DFT results

| Formula | Space group | System | measured | Method | Remark | Result |
|---|---|---|---|---|---|---|
| orthorhombic CoB | Pnma, no. 62 | (001) face, d_slab = 5.8 Å | - | DFT (LDA) | - | density of states within about 0.2 eV of the Fermi energy 0.832 states/eV per atom |
| Ir2ZnB2 | I4/mmm | (101) surface, 5.8 Å film | - | DFT-PBE | - | surface energy 2.0 J/m² |
| tetragonal Y6GaBCPb | P4mm, no. 99 | - | - | PET-OMAD-S (machine-learned potential) | - | shear modulus (VRH average) 55.77 GPa; Young's modulus (Voigt–Reuss–Hill average) 132.6 GPa; maximum zone-centre vibrational frequency of the computational cell 501.4 1/cm |
| CaF2 | Pnma | (010) surface, 5.5 Å film | CaF2 (Fm-3m): surface energy = 0.45 J/m² (298 K) | PBE+D3(BJ) | doubtful: it includes the strain energy of another functional's geometry | surface energy 0.7 J/m² |